Simulation summary

LAK on r²SCAN geometries run on amorphous InGaZnO4 (cooled at 270 K/ps), Ga atom (bonded to 4 O at 1.81 to 1.90 Å), defect-free, quenched sample 8 (remark: such values missed their lab check; a learned potential made the glass) finished: quadrupole coupling C_Q of ⁷¹Ga = -12.1 MHz